Compound & Case & Theory & Remark & Mean Born effective charge of Sr [e] & Mean Born effective charge of Hf [e] & Mean Born effective charge of Mo [e] & Mean Born effective charge of O [e] \\
\hline
strontium and molybdenum co-doped tetragonal-phase HfO$_2$ (P42/nmc), at 6.25% and 6.25% of cation sites, respectively & stress-free, one quasi-random Hf28Sr2Mo2O64 cell & r²SCAN+rVV10 & the tetragonal cell is distorted, and is tetragonal only on average & 2.61 & 5.28 & 5.86 & -2.57 \\